DFT results

- SnSi7 in Pm, monoclinic: GFN1-xTB (tight binding) B0 81 GPa